crystal; space group; system; theory; result
rhombohedral Al6Cu; R-3; -; DFT (r2SCAN); "reflectance at 589 nm 79.52 %; RI at 589 nm 2.379; extinction coefficient k at 589 nm 5.919; RI at 193 nm 0.340; extinction coefficient k at 193 nm 2.319"
Ca2Au3Sn2; C2/m; neutral Sn vacancy (11-fold site), 42-atom cell; DFT (r2SCAN); DOS within ~0.4 eV of E_F 0.344 states/eV per atom